LDA run on AlIn4GaP4As2 [Cm, monoclinic] (remark: doubtful: it includes the strain energy of another functional's geometry) finished: energy of mixing from In5GaP4As2 and Al5GaP4As2 in the Cm structure = 14.57 meV/atom